{"formula": "gaseous Cr(CO)4(NMe3)⁺", "case": "quartet, cation of: tetracarbonyl(trimethylamine)chromium", "xc": "PBE0-D3(BJ)//ωB97X-D3(BJ)", "remark": "a ground state's spin is unsure", "ΔEel(quartet → doublet) [eV]": 0.05}